Simulation summary

1. zinc oxide, substitutional carbon on the oxygen site (C_O), charge -1, spin 1/2, about C1 symmetry, nucleus: Zn with 1 C at 1.95 Å and 3 O at 1.98 to 2.04 Å, 1.95 Å from the atom with the most spin: r²SCAN on HSE06 geometries (remark: rough, as it's sensitive to the k-mesh; the isotropic part lacks core polarization) ⁶⁷Zn isotropic hyperfine interaction A_iso 18.3 MHz, ⁶⁷Zn dipolar hyperfine coupling T (A∥ = a_iso + 2T) 5.41 MHz
2. InGaZnO4 in P2/m, Pt on Ga's site, Ga and Zn ordered in rows, charge +2, spin 1/2, about C1 symmetry, nucleus: Zn with 4 O at 1.94 to 2.10 Å, 3.51 Å from the atom with the most spin: PBEsol on HSE06 geometries (remark: the isotropic part lacks core polarization) ⁶⁷Zn isotropic hyperfine interaction A_iso 1.07 MHz, ⁶⁷Zn dipolar hyperfine coupling T (A∥ = a_iso + 2T) 2.21 MHz